Computed values

[DFT (PBEsol)] Zr2PdGa in No. 123, Al substitutional on Ga (AlGa), 25% Al doping: density of states N(E) averaged over approximately E_F ± 0.4 eV = 0.747 states/eV per atom
[MS-B86bl] HfZrAl4 in F-43m: density of states N(E) averaged over approximately E_F ± 0.4 eV = 0.359 states/eV per atom
[r²SCAN+SOC] Au3In in No. 221 (remark: doubtful): density of states N(E) averaged over approximately E_F ± 0.4 eV = 0.339 states/eV per atom
[vdW-DF-cx] Ba8AuAg3 in No. 166, neutral missing Ba atom (VBa) (next to 3 Ag), 24 atoms/cell: density of states N(E) averaged over approximately E_F ± 0.4 eV = 1.125 states/eV per atom
[hybrid DFT (HSE06)] CaCu6Al6 in No. 12, neutral missing Al atom (VAl) (site 3 of 3), 26 atoms/cell: density of states N(E) averaged over approximately E_F ± 0.4 eV = 0.284 states/eV per atom
[DFT (r2SCAN)] Co2NiCu in No. 156: density of states N(E) averaged over approximately E_F ± 0.4 eV = 0.722 states/eV per atom, spin polarization near E_F = -58.05 %, largest local magnetic moment (spin contribution) = 1.893 Bohr magnetons
[WC] Sr2PtNi3Sb4 in No. 115, neutral missing Ni atom (VNi) (4-fold site), 30 atoms/cell: density of states N(E) averaged over approximately E_F ± 0.4 eV = 0.550 states/eV per atom
[v2-sregTM] Ta2MoRh9 in No. 123: density of states N(E) averaged over approximately E_F ± 0.4 eV = 0.631 states/eV per atom
[DFT (PBEsol)] Mn3Co4Pt in No. 115, Ru substitutional on Co (RuCo) (site 2 of 3), sublattice concentration 1/16 (remark: doubtful): density of states N(E) averaged over approximately E_F ± 0.4 eV = 1.125 states/eV per atom, spin polarization near E_F = -27.73 %, net μ_spin per cell = 8.738 Bohr magnetons, largest local magnetic moment (spin contribution) = 2.895 Bohr magnetons
[rMS-RPBEl] SrIrGe3 in No. 42: density of states N(E) averaged over approximately E_F ± 0.4 eV = 0.367 states/eV per atom
[MS-B86bl] YbRu2P2 in No. 139, neutral Ru antisite on the P site (RuP), 25 atoms/cell: density of states N(E) averaged over approximately E_F ± 0.4 eV = 0.542 states/eV per atom
[DFT (r2SCAN)] Ca2Ag in No. 139, Au substitutional on Ag (AuAg), sublattice concentration 1/9: density of states N(E) averaged over approximately E_F ± 0.4 eV = 0.790 states/eV per atom
[DFT (PBEsol)] Sn4P7N in No. 146: density of states N(E) averaged over approximately E_F ± 0.4 eV = 0.257 states/eV per atom
[DFT (r2SCAN)] HfZrCS in P-3m1, neutral S vacancy, 32-atom cell: density of states N(E) averaged over approximately E_F ± 0.4 eV = 0.255 states/eV per atom
[mTASK] La3HfSb5 in P63/mcm, Zr substituting for La, 1 in 12 (remark: doubtful: the average over energy may be far from the value at the Fermi level itself, and can even change the other way): density of states N(E) averaged over approximately E_F ± 0.4 eV = 0.246 states/eV per atom
[r²SCAN+SOC] Ta2Mo in No. 139, neutral missing Mo atom (VMo), 27 atoms/cell: density of states N(E) averaged over approximately E_F ± 0.4 eV = 0.896 states/eV per atom
[hybrid DFT (HSE06)] D0c Pt3Al, Nb substitutional on Al (NbAl), 25% Nb doping (remark: doubtful: the cell's symmetry or starting geometry may have kept it from a lower structure): density of states N(E) averaged over approximately E_F ± 0.4 eV = 0.392 states/eV per atom
[DFT (PBEsol)] Y3IrPd2Al3 in No. 157, neutral Y antisite on the Al site (YAl), 27 atoms/cell: density of states N(E) averaged over approximately E_F ± 0.4 eV = 0.699 states/eV per atom
[r²SCAN+SOC] Ga4NP2Sb in P3m1, neutral Sb-on-N antisite, 32-atom cell: density of states N(E) averaged over approximately E_F ± 0.4 eV = 0.119 states/eV per atom
[DFT (r2SCAN)] B2 NiMn, Rh substitutional on Ni (RhNi), sublattice concentration 1/16: density of states N(E) averaged over approximately E_F ± 0.4 eV = 0.445 states/eV per atom, spin polarization near E_F = -27.98 %, net μ_spin per cell = 76.25 Bohr magnetons, largest local magnetic moment (spin contribution) = 3.865 Bohr magnetons
[optB88-vdW] ordered Sr0.75Ca0.25Al2 in No. 156, Ga substitutional on Al (GaAl) (site 1 of 4), sublattice concentration 1/24: density of states N(E) averaged over approximately E_F ± 0.4 eV = 0.485 states/eV per atom
[r²SCAN+rVV10] Zr2Ni2P3 in P-1, Fe substituting for Ni (site 1 of 2), 1 in 8: density of states N(E) averaged over approximately E_F ± 0.4 eV = 0.461 states/eV per atom
[DFT (r2SCAN)] W2Ti3V3Si8 in Pmm2, Mo substituting for W (next to 6 Si, 2 Ti and 4 W), 1 in 4: density of states N(E) averaged over approximately E_F ± 0.4 eV = 0.539 states/eV per atom
[TASK] RhPdCuIn in F-43m, Zn substituting for In, 25% Zn (remark: doubtful): density of states N(E) averaged over approximately E_F ± 0.4 eV = 0.427 states/eV per atom
[r²SCAN+SOC] Mg2AuAg in Fm-3m, Li substituting for Mg, 1 in 16: density of states N(E) averaged over approximately E_F ± 0.4 eV = 0.266 states/eV per atom
[hybrid DFT (HSE06)] MgScPt in No. 157, In substitutional on Mg (InMg), sublattice concentration 1/9: density of states N(E) averaged over approximately E_F ± 0.4 eV = 0.557 states/eV per atom
[rev-vdW-DF2] Nb8CuRh7 in No. 12, two widely spaced dopants: density of states N(E) averaged over approximately E_F ± 0.4 eV = 0.858 states/eV per atom
[hybrid DFT (HSE06)] Hf2In in P21/m: density of states N(E) averaged over approximately E_F ± 0.4 eV = 0.550 states/eV per atom
[hybrid DFT (HSE06)] LaNi4Si in No. 65, Zr substitutional on La (ZrLa), sublattice concentration 1/6: density of states N(E) averaged over approximately E_F ± 0.4 eV = 0.429 states/eV per atom
[DFT (PBEsol)] YSc2InN in No. 123, neutral missing In atom (VIn), 30 atoms/cell: density of states N(E) averaged over approximately E_F ± 0.4 eV = 0.660 states/eV per atom
[DFT (r2SCAN)] HfWSi in No. 62, Bi substitutional on Si (BiSi), sublattice concentration 1/8: density of states N(E) averaged over approximately E_F ± 0.4 eV = 0.423 states/eV per atom
[DFT (PBEsol)] Ba8AuN2 in No. 12, Sr substitutional on Ba (SrBa) (6-fold site), 12.5% Sr doping: density of states N(E) averaged over approximately E_F ± 0.4 eV = 0.882 states/eV per atom